First-principles data

With HSE06+D3, we obtain for ilmenite NaSbO3 [R-3] a formation energy of -1.73 eV/atom.

Calculations on monoclinic AgBaCa [P2₁/c] with GGA-PBEsol yield a formation energy of -0.18 eV/atom.

With r²SCAN, we obtain for ω-hafnium a formation energy of 0.03 eV/atom.

Calculations on rhombohedral BiCHf₂ [R-3m] with r²SCAN yield a formation energy of -0.61 eV/atom.